Simulation summary

monoclinic gallia, Pdᵢ defect / HSE06 hybrid DFT (remark: further charges may be stable) / zero phonon line (electron capture at charge +2): 2.13 eV / relaxation energy (electron capture at charge +2): 2.00 eV / mean phonon energy (electron capture at charge +2): 44 meV / lower bound on the Huang Rhys factor (electron capture at charge +2): 45.0 / classical barrier to nonradiative capture (electron capture at charge +2): 0.00 eV
tetragonal Zn₂SnSiAs₄ in #82, Sn_Zn defect, 2a (0, 0, 0) / r²SCAN with HSE06 band edges / zero phonon line (hole capture at charge +1): 1.13 eV / relaxation energy (hole capture at charge +1): 0.19 eV / mean phonon energy (hole capture at charge +1): 24 meV / lower bound on the Huang Rhys factor (hole capture at charge +1): 8.0 / classical barrier to nonradiative capture (hole capture at charge +1): 1.14 eV / emission peak if radiative (hole capture at charge +1): 0.94 eV
rutile zinc difluoride, O_F defect / r²SCAN with HSE06 band edges (remark: further charges may be stable) / zero phonon line (hole capture at charge -1): 3.26 eV / relaxation energy (hole capture at charge -1): 1.34 eV / mean phonon energy (hole capture at charge -1): 40 meV / lower bound on the Huang Rhys factor (hole capture at charge -1): 33.3 / classical barrier to nonradiative capture (hole capture at charge -1): 0.68 eV / emission peak if radiative (hole capture at charge -1): 1.91 eV
cubic Zn₄Se₃S in #215, S_Zn defect / r²SCAN with HSE06 band edges / zero phonon line (hole capture at charge -1): 1.70 eV / relaxation energy (hole capture at charge -1): 1.18 eV